DFT results

Q: What does r2SCAN give for P at an interstitial site (P_i) in MoSi2 (I4/mmm, no. 139) (another low-energy configuration, P with 4 Si and 3 Mo neighbors and 0.73 Å from the closest Si site of the perfect crystal, host Si pushed off-site) (remark: not checked against measurements)?
A: The relative energy (above r2SCAN's most stable site, which has P next to 4 Si and 4 Mo; without zero-point energy) is 0.03 eV.

Q: What does r2SCAN give for the C-O interstitial pair in Mo (Im-3m, no. 229) (supercell of 108 sites, pair distance 3.79 Å, 1 shared host neighbour, C with 6 and O with 5 neighbouring Mo)?
A: The change in the relaxation volume on pairing is -0.2 Å³, the largest displacement of a host atom is 0.42 Å, the Bader charge of C is -1.49 e, the shortest C-Mo distance is 1.94 Å, the Bader charge of O is -1.26 e and the shortest O-Mo distance is 1.97 Å.

Q: What does RPBE at r²SCAN's lattice give for S on the C site next to B on the Si site (S_C–B_Si) in 4H-CSi (4H polytype, charge state +1, point group Cs)?
A: The mean distance from B to 3 C neighbours (for the defect's B) is 1.683 Å.

Q: What does HSE06 ΔSCF on r²SCAN+rVV10 geometries give for an O atom (in C5HCuF6O2; bonded to C and Cu; one of 2 alike) of the adsorbed product of the step O-H* + Cu(hfac)2 → O-Cu(hfac)* + Hhfac on low-cristobalite SiO2 (101) facet terminated by single silanols at 4.9/nm² (surface coverage 0.61 nm⁻²) (remark: not checked against measurements; the product may have lower forms)?
A: The core-level O 1s binding-energy shift (relative to O bonded to 2 H in gaseous H2O) is -1.08 eV.

Q: What does r²SCAN+rVV10 give for the band of the antisymmetric C-H stretch of CH3 bonded to Ir (2 modes per cell) at the reacting site before the step Me* + H* → CH4 (earlier: CH4 dissociates at a bond to H) on bare Ir(111) surface (cell covering 1.0 square nanometres) (remark: such values missed their lab check in r2SCAN+rVV10)?
A: The harmonic wavenumber of the band's lowest mode is 3105 cm-1 and the harmonic wavenumber of the band's highest mode is 3110 cm-1.

Task: estimate the HSE06 at r²SCAN's lattice result for Zr on the Y site next to Si on the Y site (Zr_Y–Si_Y) in cubic O3Y2 (Ia-3, no. 206) (charge 0, C1 symmetry, local vibrational mode: the 3rd highest of 3) (remark: its lab check passed, but had no case like this).
Answer: harmonic wavenumber 710 cm-1

Q: What does LAK on r²SCAN geometries give for F-43m AlAs containing 3.4×10²⁰ cm⁻³ of Zn_Al defects (1.56% of Al sites) (neutral dopants in a periodic supercell, undoped r2SCAN lattice parameters, without SOC) (remark: not checked against measurements)?
A: The Fermi level below the valence band edge is 0.086 eV and the Fermi level below the conduction band edge is 2.196 eV.

Task: estimate the DD-r²SCAN result for a vacant Ga site next to S on the As site (Va_Ga–S_As) in zinc-blende AsGa (F-43m, no. 216) (most stable geometry for each charge state).
Answer: relaxation volume (charge -1, Fermi level at the valence band top) -15.2 Å³, relaxation volume (charge -1, Fermi level at the conduction band bottom) -33.4 Å³, slope of the formation energy with tensile biaxial strain in the (001) plane (charge -1, Fermi level at the valence band top, minimum over orientations) 58 meV/%, slope of the formation energy with tensile biaxial strain in the (001) plane (charge -1, Fermi level at the valence band top, maximum over orientations) 93 meV/%, slope of the formation energy with tensile strain under uniaxial stress along [110] (charge -1, Fermi level at the valence band top, minimum over orientations) 16 meV/% and slope of the formation energy with tensile strain under uniaxial stress along [110] (charge -1, Fermi level at the valence band top, maximum over orientations) 75 meV/%

Q: What does r2SCAN give for P substituting for Si at the coincidence interface of Si-terminated CoSi2(111) with bcc Ta(110) (most stable site, one solute atom per 1.22 nm², matched at 5:8 surface cells, rotated by 24.7°, Ta strained by 0.5% and -1.5%) (remark: an idealized interface, with no sites tried inside the Ta)?
A: The shortest P-Co distance from the solute is 2.11 Å, the shortest P-Ta distance from the solute is 2.38 Å, the shortest P-Si distance from the solute is 2.52 Å, the Bader charge of the P solute is -0.76 e and the Voronoi volume of the P solute is 13.3 Å³.

Task: estimate the DD-PBE0 on HSE06 geometries result for In on Si's site next to interstitial Cr in diamond cubic Si (Fd-3m) (charge 0, spin 5/2, about C3v symmetry, nucleus: Si with 4 Si at 2.35 to 2.36 Å, 4.5 Å from the atom with the most spin, mean of 3 alike) (remark: the isotropic part lacks core polarization).
Answer: isotropic ²⁹Si hyperfine coupling a -2.92 MHz and axial ²⁹Si hyperfine coupling b (A∥ = a + 2b) -0.17 MHz

Q: What does LDA give for antipolar o-HfO2 (Pbca) with 6.25% of cation sites occupied by Al and 6.25% by Ta (on a (001) polar-phase template at +2% epitaxial strain, in its own energetically favored orientation, one Hf28Al2Ta2O64 quasirandom configuration) (remark: not checked against measurements)?
A: The energy relative to the monoclinic film is 79.6 meV per formula unit.

Task: estimate the r²SCAN on HSE06 geometries result for Zn on the In site next to N on the O site (Zn_In–N_O) in bixbyite In2O3 (charge +3, spin 1/2, on the In site with 6 O at a mean 2.19 Å, about C1 symmetry, nucleus: O with 1 N at 1.33 Å and 2 In at 2.29 to 2.31 Å, 1.33 Å from the atom with the most spin, mean of 2 alike) (remark: in a test radical the isotropic part was over 25% off the all-electron value).
Answer: isotropic ¹⁷O hyperfine coupling a -26.5 MHz and axial ¹⁷O hyperfine coupling b (A∥ = a + 2b) -27.9 MHz

Task: estimate the TASK result for an O vacancy near the interface of orthorhombic HfO2(100) on amorphous SiO2 (0.6 Å into the amorphous SiO2 from interface 1, at a site bonded to 1 Hf + 1 Si) (remark: one site in one model; a metastable level in HSE06; the carrier is trapped on other atoms nearby; not converged with the cell's size; the same calculation in HSE06 missed its lab check).
Answer: transition level above valence band of orthorhombic HfO2 (-1/-2) 5.31 eV

Q: What does r2SCAN give for an O atom (bonded to 1 In and 3 Zn; 2.93 Å from the defect) at an O vacancy with one H 2.6 Å away (charge -1; as H on metal; the missing O was bonded to 3 In and 1 Zn; the metals nearest to the vacant site are In at 1.8 Å, Zn at 2.3 Å, In at 2.3 Å, In at 2.6 Å and Zn at 2.8 Å) in a-In–Ga–Zn–O with cation ratio In:Ga:Zn = 2:1:3 (remark: not checked against measurements; a learned potential made the glass; it may ionize in a larger cell; metals trap two of the electrons, and in HSE06 such forms are almost never as stable as charge +1; without the cell's charged background, about 0.2 eV higher per unit of positive charge; with the core hole its sign may differ)?
A: The initial-state O 1s binding-energy shift (relative to its element's mean in the defect-free film) is -0.30 eV and the initial-state O 1s binding-energy shift (relative to the same atom without the defect) is 0.21 eV.

Task: estimate the r²SCAN with HSE06 band edges result for Pd on La's site in cubic La2O3 (Ia-3) (on the 8a site with 6 O neighbours at a mean 2.45 Å) (remark: a further charge may be stable).
Answer: highest stable charge 3 e and lowest stable charge -3 e

Q: What does harmonic transition-state theory on RPBE//rev-vdW-DF2 give for Zn(C2H5)(acac)(ads) → Zn(C2H5)(ads) + acac(ads) on Co(0001) (acac: acetylacetonate) (remark: the path may not begin at the reactant's pose; no saddle, as the path falls straight to the products)?
A: The log10 of the backward rate constant in s⁻¹ (300 °C, per site at unit coverages) is 7.1 and the log10 of the reaction probability per collision from the gas (300 °C) is -12.9.

Task: estimate the RPBE result for germanium at the coincidence-lattice interface of molybdenum (110) with the tantalum-terminated (0001) face of WC-type TaN (solute coverage 1 atom per 1.05 nm², 15:14 coincidence cell, 0.4° rotation, TaN strained 1.4% and -0.7%) (remark: not checked against measurements; an idealized interface, with no sites tried inside the TaN).
Answer: segregation energy from a substitutional site in bulk Mo (negative if bound) (most stable site) -0.41 eV

Q: What does PBE0-D3(BJ)//ωB97X-D3(BJ) give for the gas-phase dissociative ionization e⁻ + GaMe2(iPr-amd) → GaMe(iPr-amd)⁺ + CH3 + 2 e⁻ (iPr-amd: N,N'-diisopropylacetamidinato) (remark: not checked against measurements)?
A: The thermochemical threshold energy at 0 K is 8.22 eV.

Q: What does harmonic transition-state theory on r²SCAN+rVV10//rev-vdW-DF2 give for the reaction NH2* → NH* + H* on Al/Cu-terminated θ-CuAl2(101) (remark: the same calculation in rev-vdW-DF2 missed its lab check on barriers)?
A: The log10 of the forward rate constant in s⁻¹ (200 °C) is -2.1, the log10 of the forward rate constant in s⁻¹ (300 °C) is 0.5, the log10 of the forward rate constant in s⁻¹ (400 °C) is 2.4 and the log10 of the backward rate constant in s⁻¹ (300 °C, per site at unit coverages) is 0.3.

Q: What does harmonic transition-state theory on RPBE//rev-vdW-DF2 give for the elementary step Rh(CH2CHCH2)(CO)2* + O* → Rh(CO)2* + CH2CHCH2O* on Rh(111) (remark: a ligand is bound by another atom than usual; the saddle is only one stage's, and another may be higher; DFT didn't follow the whole path)?
A: The log10 of the backward rate constant in s⁻¹ (300 °C, per site at unit coverages) is 6.7.

Task: estimate the r²SCAN+rVV10 result for the etch step (*N)2(*NH)Si(CF3) + HF(g) + H2O(g) → (*N)2SiF(CF3) + *NH2 + H2O(g) (HF breaking the Si-N back bond (to *NH), with H2O as the proton's relay) on β-Si3N4(0001) with 6.0 × 10¹⁴ NH2/cm² and 6.0 × 10¹⁴ NH/cm² (computational cell spanning 1.50 nm² in the surface plane) (remark: a proton is already shared or passed in the adsorbed state).
Answer: zero-point correction to the activation barrier (from the adsorbed state) 0.01 eV and zero-point correction to the co-adsorption energy of both molecules before reaction 0.17 eV

Task: estimate the r2SCAN result for an O atom (bonded to 4 In at 2.09 to 2.18 Å) in a-InZnO (In:Zn = 5:1) (quenched structure 3, no defects) (remark: such values missed their lab check; a learned potential made the glass).
Answer: quadrupole coupling C_Q of ¹⁷O 2.04 MHz and field-gradient asymmetry η 0.09

Task: estimate the RPBE-D3//r²SCAN+rVV10 result for CHF3 on an unpassivated Si0.5Ge0.5(100) film surface, buckled dimers, primitive (2×2) reconstruction (undissociated, 0.82 molecules/nm²) (remark: the same calculation in r2SCAN+rVV10 missed its lab check; one random arrangement of the alloy).
Answer: adsorption energy (negative if bound) -0.15 eV

Task: estimate the DD-PBE0 on HSE06 geometries result for Mn on the Ga site next to Mg on the Ga site (Mn_Ga–Mg_Ga) in hexagonal GaN (charge -1, spin 2, about Cs symmetry, nucleus: Ga with 4 N at 1.92 to 1.95 Å, 3.21 Å from the atom with the most spin, mean of 2 alike).
Answer: quadrupole coupling eQVzz/h of ⁶⁹Ga -4.18 MHz and net spin on the atom (in its Voronoi cell) 0.012 electrons

Task: estimate the HSE06 on r²SCAN geometries result for C-doped InN (P63mc, 2.78% of In sites substituted, 8.9×10²⁰ cm⁻³) (periodic charge-neutral dopants, lattice of the undoped crystal from r2SCAN, site point group m, no spin-orbit coupling) (remark: not checked against measurements).
Answer: shift of the valence band edge on doping (aligned at the host's cores) -0.043 eV, spectral weight kept by the valence band edge 73 %, share of the valence band edge on C 0.1 %, shift of the conduction band edge on doping (aligned at the host's cores) -0.103 eV, spectral weight kept by the conduction band edge 80 % and share of the conduction band edge on C 0.4 %

Task: estimate the r²SCAN on r²SCAN+rVV10 geometries result for 2H-MoTe2:V (P63/mmc, [V] = 2.6×10²⁰ cm⁻³, 2% of Mo sites) (layered bulk, neutral dopants in a periodic supercell, undoped r2SCAN+rVV10 lattice parameters, without SOC) (remark: not checked against measurements).
Answer: dopant scattering potential for holes (rms matrix element times cell volume, between states 1.08 Å⁻¹ apart and 0.10 eV from the band edge) 37 eV Å³

Task: estimate the r²SCAN molecular dynamics result for one impact of a neutral 25 eV Cl atom on bare Ru(0001) surface (projectile launched perpendicular to the surface, aimed to miss top-layer ruthenium by 0.77 Å and ruthenium 2.0 Å deep by 1.30 Å, 0 K substrate, depths taken from the highest host atom, negative above it) (remark: one trajectory, not a mean).
Answer: gain in potential energy (at 114.4 fs) 10.99 eV and gain in potential energy (at 156.4 fs) 7.77 eV

Task: estimate the PBEsol result for the band of the antisymmetric C-H stretch of CH3 bonded to C (4 modes per cell) at the reacting site after the step O-AlMe(OiPr)* + H2O → O-Al(OH)(OiPr)* + CH4 (earlier: AlMe2(OiPr) monomer binds at O-H and loses Me as CH4) on amorphous InGaZnO4 with 6.9 OH per nm² (1.2 nm² cell) (remark: not checked against measurements; one small patch, and a learned potential made the glass; the product may have lower forms).
Answer: infrared intensity (per cell, field normal to the surface) 8.7 km/mol

Task: estimate the r2SCAN result for a vacant O site near the interface of orthorhombic-phase Hf0.5Zr0.5O2(100) on amorphous Al2O3 (distance from interface 1 into o-Hf0.5Zr0.5O2: 3.3 Å, site bonded to 1 hafnium and 2 zirconium atoms) (remark: one site in one model; a metastable level in HSE06; the same calculation in HSE06 missed its lab check).
Answer: transition level above valence band of orthorhombic Hf0.5Zr0.5O2 (0/-1) 4.40 eV and transition level above valence band of orthorhombic Hf0.5Zr0.5O2 (-1/-2) 4.39 eV

Task: estimate the HSE06 + one-dimensional multiphonon theory result for interstitial C (C_i) in C (Fd-3m, no. 227) (net magnetization 1 μB (q = -1), 0 μB (q = -2), metastable geometry for q = -1) (remark: other routes probably dominate; such values missed their lab check badly, and real capture can be far faster).
Answer: direct multiphonon capture cross-section at 300 K (electron capture at charge -1) 1.4e-20 cm², direct multiphonon capture cross-section at 150 K (electron capture at charge -1) 1.5e-21 cm², direct multiphonon capture cross-section at 450 K (electron capture at charge -1) 4.7e-20 cm², direct multiphonon capture coefficient at 300 K (electron capture at charge -1) 2.4e-13 cm³/s and activation energy of the capture cross-section near 300 K (electron capture at charge -1) 0.08 eV

Q: What does r2SCAN give for diffusion of the interstitial O along the coincidence interface of Si-terminated CoSi2(111) with Si-terminated 3C-SiC(111) (lattices matched 9:13 by surface cells, in-plane rotation 13.9°, SiC lattice strained to fit by 1.5% and 1.5%) (remark: this method missed its lab check; an idealized interface; some host atoms leave their sites in the lowest form)?
A: The migration barrier (along [-101]) is 2.47 eV, the migration barrier (along [1-21]) is 2.47 eV, the migration barrier in the easiest direction minus the bulk's is 1.32 eV and the migration barrier in the easiest direction minus the bulk's, plus the segregation energy is -0.76 eV.

Q: What does PBEsol on HSE06 geometries give for Lu on the Hf site next to Al on the Hf site (Lu_Hf–Al_Hf) in monoclinic HfO2 (charge -1, spin 1/2, about C1 symmetry, nucleus: O with 1 Al at 1.89 Å, 1 Hf at 2.14 Å and 1 Lu at 2.57 Å, with the most spin) (remark: this charge is never the stable one)?
A: The isotropic ¹⁷O hyperfine coupling a is -35.6 MHz, the axial ¹⁷O hyperfine coupling b (A∥ = a + 2b) is -73.1 MHz, the quadrupole coupling eQVzz/h of ¹⁷O is -7.69 MHz and the net spin on the atom (in its Voronoi cell) is 0.481 electrons.